Simulation summary

| Compound | Symmetry | System | Method | Longest Pt bond length in the first coordination shell [Å] | Strain perpendicular to the (010) plane [%] |
|---|---|---|---|---|---|
| Fe₃CoPt₂ | P2/m | -2.4% equibiaxial strain in (010) | PBEsol | 2.958 | 2.571 |